First-principles data

Q: What does DFT-PBEsol give for tetragonal BiIn4Se3 (I4/mmm, tetragonal)?
A: The lowest ω_opt(Γ) (< 0 if imaginary) is 21.35 cm^-1.

Task: estimate the DFT-PBEsol result for tetragonal Al4GeNi5 (P4/mmm, tetragonal).
Answer: lowest ω_opt(Γ) (< 0 if imaginary) 70.48 cm^-1

Task: estimate the DFT-r2SCAN result for Cd3Zn8 (C2/m) (remark: doubtful: it relaxed to a cell whose proportions differ from the given one's by over 8%).
Answer: lowest ω_opt(Γ) (< 0 if imaginary) 28.88 cm^-1

Q: What does EAM (force field) give for tetragonal Al5Pd2Pt (I4/mmm, tetragonal)?
A: The lowest ω_opt(Γ) (< 0 if imaginary) is 75.80 cm^-1.

Task: estimate the DFT-HSE06 result for tetragonal AgRu3Ti8 (P4/mmm, tetragonal).
Answer: lowest ω_opt(Γ) (< 0 if imaginary) 55.73 cm^-1

Task: estimate the N12 result for tetragonal H5InNa2 (P4/mmm, tetragonal).
Answer: lowest ω_opt(Γ) (< 0 if imaginary) -560.4 cm^-1

Q: What does DFT (LDA) give for an isolated sheet of Cl2Zn?
A: The lowest ω_opt(Γ) (< 0 if imaginary) is 132.4 cm^-1.

Task: estimate the rev-vdW-DF2 result for monoclinic BrInSe (P2_1/m, monoclinic).
Answer: lowest ω_opt(Γ) (< 0 if imaginary) 35.33 cm^-1

Q: What does PET-OMat-S (machine-learned potential) give for UO3 (P6/mmm)?
A: The lowest ω_opt(Γ) (< 0 if imaginary) is -175.3 cm^-1.

Task: estimate the DFT-PBEsol result for K2ScRuO6 (Fm-3m).
Answer: lowest ω_opt(Γ) (< 0 if imaginary) 142.9 cm^-1

Q: What does rVV10 give for monoclinic CCl3F3Pb (C2/m, monoclinic)?
A: The lowest ω_opt(Γ) (< 0 if imaginary) is -35.44 cm^-1.

Q: What does MACE-MPA-0 (machine-learned potential) give for hexagonal Co5Cu2Ru (P-6m2, hexagonal)?
A: The lowest ω_opt(Γ) (< 0 if imaginary) is 49.15 cm^-1.

Q: What does DFT-PBEsol give for an isolated sheet of S2W (biaxial strain ε∥ = +0.5%)?
A: The lowest ω_opt(Γ) (< 0 if imaginary) is 293.8 cm^-1.

Task: estimate the PET-MAD-S 1.6 (machine-learned potential) result for orthorhombic IrMoO5 (Pmma, orthorhombic).
Answer: lowest ω_opt(Γ) (< 0 if imaginary) 67.79 cm^-1

Q: What does DFT-PBEsol give for orthorhombic Co6TaV (Pmm2, orthorhombic)?
A: The lowest ω_opt(Γ) (< 0 if imaginary) is 127.6 cm^-1.

Task: estimate the PET-OMAD-S (machine-learned potential) result for tetragonal Hf2Sn (I4/mcm, tetragonal).
Answer: lowest ω_opt(Γ) (< 0 if imaginary) 43.26 cm^-1